DFT results

the gas-phase reaction BMeF2 → BF2 + Me
functional: a collision-limit estimate on r2SCAN-D4//PBE0-D3(BJ)
remark: not checked against measurements
log10 of an upper bound on the high-pressure rate constant in s⁻¹ (200 °C): -29.2
log10 of an upper bound on the high-pressure rate constant in s⁻¹ (300 °C): -20.9
log10 of an upper bound on the high-pressure rate constant in s⁻¹ (400 °C): -15.1

gas-phase reaction Pt(PF3)3 → Pt(PF3)2 + PF3
functional: a collision-limit estimate on CCSD(T)//PBE0-D3(BJ)
remark: not checked against measurements
log10 of an upper bound on the high-pressure rate constant in s⁻¹ (200 °C): 5.4
log10 of an upper bound on the high-pressure rate constant in s⁻¹ (300 °C): 7.7
log10 of an upper bound on the high-pressure rate constant in s⁻¹ (400 °C): 9.3

gas-phase reaction ZrI(OMe)3 → ZrI(OMe)2 + OMe
functional: a collision-limit estimate on CCSD(T)//PBE0-D3(BJ)
remark: not checked against measurements
log10 of an upper bound on the high-pressure rate constant in s⁻¹ (200 °C): -33.7
log10 of an upper bound on the high-pressure rate constant in s⁻¹ (300 °C): -24.4
log10 of an upper bound on the high-pressure rate constant in s⁻¹ (400 °C): -17.9

the gas-phase reaction [GeCl2]2 → 2 GeCl2
functional: a collision-limit estimate on r2SCAN-D4//PBE0-D3(BJ)
remark: not checked against measurements
log10 of an upper bound on the high-pressure rate constant in s⁻¹ (200 °C): 9.7
log10 of an upper bound on the high-pressure rate constant in s⁻¹ (300 °C): 11.1
log10 of an upper bound on the high-pressure rate constant in s⁻¹ (400 °C): 12.1

gas-phase reaction Ag(OtBu) → Ag + OtBu
functional: a collision-limit estimate on r2SCAN-D4//PBE0-D3(BJ)
remark: not checked against measurements
log10 of an upper bound on the high-pressure rate constant in s⁻¹ (200 °C): -3.9
log10 of an upper bound on the high-pressure rate constant in s⁻¹ (300 °C): -0.4
log10 of an upper bound on the high-pressure rate constant in s⁻¹ (400 °C): 2.1

gas-phase reaction GaH3(OH2) → GaH3 + H2O
functional: a collision-limit estimate on ωB97M(2)//PBE0-D3(BJ)
remark: not checked against measurements
log10 of an upper bound on the high-pressure rate constant in s⁻¹ (200 °C): 10.4
log10 of an upper bound on the high-pressure rate constant in s⁻¹ (300 °C): 11.3
log10 of an upper bound on the high-pressure rate constant in s⁻¹ (400 °C): 11.9

gas-phase reaction PH2(tBu) → PH2 + tBu
functional: a collision-limit estimate on r2SCAN-D4//PBE0-D3(BJ)
remark: not checked against measurements
log10 of an upper bound on the high-pressure rate constant in s⁻¹ (200 °C): -7.1
log10 of an upper bound on the high-pressure rate constant in s⁻¹ (300 °C): -2.6
log10 of an upper bound on the high-pressure rate constant in s⁻¹ (400 °C): 0.6

gas-phase reaction S(NH2)2 → S(NH2) + NH2
functional: a collision-limit estimate on CCSD(T)//PBE0-D3(BJ)
remark: not checked against measurements
log10 of an upper bound on the high-pressure rate constant in s⁻¹ (200 °C): -8.4
log10 of an upper bound on the high-pressure rate constant in s⁻¹ (300 °C): -3.7
log10 of an upper bound on the high-pressure rate constant in s⁻¹ (400 °C): -0.4

gas-phase reaction Bi(NCO)3 → Bi(NCO)2 + NCO
functional: a collision-limit estimate on r2SCAN-D4//PBE0-D3(BJ)
remark: not checked against measurements
log10 of an upper bound on the high-pressure rate constant in s⁻¹ (200 °C): -12.7
log10 of an upper bound on the high-pressure rate constant in s⁻¹ (300 °C): -7.2
log10 of an upper bound on the high-pressure rate constant in s⁻¹ (400 °C): -3.3

gas-phase reaction Mo(iPr-amd)3 → Mo(iPr-amd)2 + iPr-amd, iPr-amd: N,N'-diisopropylacetamidinato
functional: a collision-limit estimate on ωB97M-V//PBE0-D3(BJ)
remark: not checked against measurements
log10 of an upper bound on the high-pressure rate constant in s⁻¹ (200 °C): -20.5
log10 of an upper bound on the high-pressure rate constant in s⁻¹ (300 °C): -13.0
log10 of an upper bound on the high-pressure rate constant in s⁻¹ (400 °C): -7.7

gas-phase reaction PbEt → Pb + Et
functional: a collision-limit estimate on PBE0-D3(BJ)
remark: not checked against measurements; spin-orbit coupling is treated only roughly
log10 of an upper bound on the high-pressure rate constant in s⁻¹ (200 °C): 2.7
log10 of an upper bound on the high-pressure rate constant in s⁻¹ (300 °C): 5.0
log10 of an upper bound on the high-pressure rate constant in s⁻¹ (400 °C): 6.6

gas-phase reaction Fe(CO)4(N2) → Fe(CO)4 + N2
functional: a collision-limit estimate on PBE0-D3(BJ)
remark: not checked against measurements; a ground state's spin is unsure; at the collision or kT/h limit
log10 of an upper bound on the high-pressure rate constant in s⁻¹ (200 °C): 13.0
log10 of an upper bound on the high-pressure rate constant in s⁻¹ (300 °C): 13.1
log10 of an upper bound on the high-pressure rate constant in s⁻¹ (400 °C): 13.1

gas-phase reaction InPhCl2 → InCl2 + Ph
functional: a collision-limit estimate on PBE0-D3(BJ)
remark: not checked against measurements
log10 of an upper bound on the high-pressure rate constant in s⁻¹ (200 °C): -12.4
log10 of an upper bound on the high-pressure rate constant in s⁻¹ (300 °C): -6.9
log10 of an upper bound on the high-pressure rate constant in s⁻¹ (400 °C): -2.9

gas-phase reaction CuCl(NMe3) → CuCl + NMe3
functional: a collision-limit estimate on PBE0-D3(BJ)
remark: not checked against measurements
log10 of an upper bound on the high-pressure rate constant in s⁻¹ (200 °C): -1.5
log10 of an upper bound on the high-pressure rate constant in s⁻¹ (300 °C): 1.9
log10 of an upper bound on the high-pressure rate constant in s⁻¹ (400 °C): 4.2

the gas-phase reaction TiBr(NMe2)3 → TiBr(NMe2)2 + NMe2
functional: a collision-limit estimate on ωB97M-V//PBE0-D3(BJ)
remark: not checked against measurements; unsure, as CCSD(T) disagrees
log10 of an upper bound on the high-pressure rate constant in s⁻¹ (200 °C): -13.9
log10 of an upper bound on the high-pressure rate constant in s⁻¹ (300 °C): -7.9
log10 of an upper bound on the high-pressure rate constant in s⁻¹ (400 °C): -3.7

gas-phase reaction SeCl(NHMe) → SeCl + NHMe
functional: a collision-limit estimate on PBE0-D3(BJ)
remark: not checked against measurements
log10 of an upper bound on the high-pressure rate constant in s⁻¹ (200 °C): -8.7
log10 of an upper bound on the high-pressure rate constant in s⁻¹ (300 °C): -4.1
log10 of an upper bound on the high-pressure rate constant in s⁻¹ (400 °C): -0.8

gas-phase reaction ZrEt4 → ZrEt3 + Et
functional: a collision-limit estimate on ωB97M-V//PBE0-D3(BJ)
remark: not checked against measurements
log10 of an upper bound on the high-pressure rate constant in s⁻¹ (200 °C): -12.6
log10 of an upper bound on the high-pressure rate constant in s⁻¹ (300 °C): -7.0
log10 of an upper bound on the high-pressure rate constant in s⁻¹ (400 °C): -3.1

the gas-phase reaction Zr(OH)(OMe)3 → Zr(OMe)3 + OH
functional: a collision-limit estimate on r2SCAN-D4//PBE0-D3(BJ)
remark: not checked against measurements
log10 of an upper bound on the high-pressure rate constant in s⁻¹ (200 °C): -37.8
log10 of an upper bound on the high-pressure rate constant in s⁻¹ (300 °C): -28.1
log10 of an upper bound on the high-pressure rate constant in s⁻¹ (400 °C): -21.2

gas-phase reaction SnCl2(NH2)2 → SnCl(NH2)2 + Cl
functional: a collision-limit estimate on ωB97M(2)//PBE0-D3(BJ)
remark: not checked against measurements
log10 of an upper bound on the high-pressure rate constant in s⁻¹ (200 °C): -23.8
log10 of an upper bound on the high-pressure rate constant in s⁻¹ (300 °C): -16.7
log10 of an upper bound on the high-pressure rate constant in s⁻¹ (400 °C): -11.7

gas-phase reaction Cu(hfac)2(PMe3) → Cu(hfac)2 + PMe3, hfac: hexafluoroacetylacetonato
functional: a collision-limit estimate on r2SCAN-D4//PBE0-D3(BJ)
remark: not checked against measurements
log10 of an upper bound on the high-pressure rate constant in s⁻¹ (200 °C): 7.4
log10 of an upper bound on the high-pressure rate constant in s⁻¹ (300 °C): 9.2
log10 of an upper bound on the high-pressure rate constant in s⁻¹ (400 °C): 10.5

gas-phase reaction Nb(OH)5 → Nb(OH)4 + OH
functional: a collision-limit estimate on r2SCAN-D4//PBE0-D3(BJ)
remark: not checked against measurements
log10 of an upper bound on the high-pressure rate constant in s⁻¹ (200 °C): -27.7
log10 of an upper bound on the high-pressure rate constant in s⁻¹ (300 °C): -19.7
log10 of an upper bound on the high-pressure rate constant in s⁻¹ (400 °C): -14.1

gas-phase reaction Ga(NHtBu)3 → Ga(NHtBu)2 + NHtBu
functional: a collision-limit estimate on ωB97M(2)//PBE0-D3(BJ)
remark: not checked against measurements
log10 of an upper bound on the high-pressure rate constant in s⁻¹ (200 °C): -17.8
log10 of an upper bound on the high-pressure rate constant in s⁻¹ (300 °C): -11.0
log10 of an upper bound on the high-pressure rate constant in s⁻¹ (400 °C): -6.3

the gas-phase reaction Si(SiH3)F3 → SiF3 + SiH3
functional: a collision-limit estimate on PBE0-D3(BJ)
remark: not checked against measurements
log10 of an upper bound on the high-pressure rate constant in s⁻¹ (200 °C): -18.5
log10 of an upper bound on the high-pressure rate constant in s⁻¹ (300 °C): -12.1
log10 of an upper bound on the high-pressure rate constant in s⁻¹ (400 °C): -7.6

the gas-phase reaction CoMe(CO)4 → CoMe(CO)3 + CO
functional: a collision-limit estimate on CCSD(T)//PBE0-D3(BJ)
remark: not checked against measurements; a ground state's spin is unsure; a large T1 diagnostic
log10 of an upper bound on the high-pressure rate constant in s⁻¹ (200 °C): 4.7
log10 of an upper bound on the high-pressure rate constant in s⁻¹ (300 °C): 7.2
log10 of an upper bound on the high-pressure rate constant in s⁻¹ (400 °C): 8.9

the gas-phase reaction IrCl4 → IrCl3 + Cl
functional: a collision-limit estimate on PBE0-D3(BJ)
remark: not checked against measurements; a ground state's spin is unsure
log10 of an upper bound on the high-pressure rate constant in s⁻¹ (200 °C): -9.0
log10 of an upper bound on the high-pressure rate constant in s⁻¹ (300 °C): -4.5
log10 of an upper bound on the high-pressure rate constant in s⁻¹ (400 °C): -1.3

gas-phase reaction SnF2 → SnF + F
functional: a collision-limit estimate on CCSD(T)//PBE0-D3(BJ)
remark: not checked against measurements; spin-orbit coupling is treated only roughly
log10 of an upper bound on the high-pressure rate constant in s⁻¹ (200 °C): -39.4
log10 of an upper bound on the high-pressure rate constant in s⁻¹ (300 °C): -29.7
log10 of an upper bound on the high-pressure rate constant in s⁻¹ (400 °C): -22.9

gas-phase reaction GeF2Cl2 → GeF2Cl + Cl
functional: a collision-limit estimate on ωB97M-V//PBE0-D3(BJ)
remark: not checked against measurements
log10 of an upper bound on the high-pressure rate constant in s⁻¹ (200 °C): -24.6
log10 of an upper bound on the high-pressure rate constant in s⁻¹ (300 °C): -17.2
log10 of an upper bound on the high-pressure rate constant in s⁻¹ (400 °C): -12.1

gas-phase reaction WOCl4(OH2) → WOCl4 + H2O
functional: a collision-limit estimate on r2SCAN-D4//PBE0-D3(BJ)
remark: not checked against measurements
log10 of an upper bound on the high-pressure rate constant in s⁻¹ (200 °C): 10.3
log10 of an upper bound on the high-pressure rate constant in s⁻¹ (300 °C): 11.3
log10 of an upper bound on the high-pressure rate constant in s⁻¹ (400 °C): 12.0

gas-phase reaction SnCl3(OH) → SnCl3 + OH
functional: a collision-limit estimate on ωB97M(2)//PBE0-D3(BJ)
remark: not checked against measurements
log10 of an upper bound on the high-pressure rate constant in s⁻¹ (200 °C): -22.9
log10 of an upper bound on the high-pressure rate constant in s⁻¹ (300 °C): -15.9
log10 of an upper bound on the high-pressure rate constant in s⁻¹ (400 °C): -11.0

gas-phase reaction Zr(NEtMe)4 → Zr(NEtMe)3 + NEtMe
functional: a collision-limit estimate on r2SCAN-D4//PBE0-D3(BJ)
remark: not checked against measurements
log10 of an upper bound on the high-pressure rate constant in s⁻¹ (200 °C): -17.2
log10 of an upper bound on the high-pressure rate constant in s⁻¹ (300 °C): -10.6
log10 of an upper bound on the high-pressure rate constant in s⁻¹ (400 °C): -6.0

gas-phase reaction [ZnMeCl]2 → 2 ZnMeCl
functional: a collision-limit estimate on PBE0-D3(BJ)
remark: not checked against measurements
log10 of an upper bound on the high-pressure rate constant in s⁻¹ (200 °C): 8.5
log10 of an upper bound on the high-pressure rate constant in s⁻¹ (300 °C): 9.9
log10 of an upper bound on the high-pressure rate constant in s⁻¹ (400 °C): 10.8

the gas-phase reaction Zr(GeH3)Cl3 → ZrCl3 + GeH3
functional: a collision-limit estimate on PBE0-D3(BJ)
remark: not checked against measurements
log10 of an upper bound on the high-pressure rate constant in s⁻¹ (200 °C): -6.7
log10 of an upper bound on the high-pressure rate constant in s⁻¹ (300 °C): -2.4
log10 of an upper bound on the high-pressure rate constant in s⁻¹ (400 °C): 0.6